A Zn atom (neighbours O at 1.90, 1.91 and 2.03 Å; H at 1.80 Å; nearest metal Ga at 3.07 Å; 1.8 Å from the defect) at an O vacancy holding one H (charge +1; as H on metal; the missing O was bonded to 1 In, 1 Ga and 1 Zn; nearest metals Zn at 1.9 Å, Ga at 2.0 Å, In at 2.2 Å, Ga at 2.6 Å and Ga at 2.9 Å) in amorphous InGaZnO4 was studied in r2SCAN (remark: such values missed their lab check; a learned potential made the glass), where its nuclear quadrupole coupling constant C_Q of ⁶⁷Zn equals 19.5 MHz and its asymmetry parameter η of the electric field gradient tensor equals 0.82.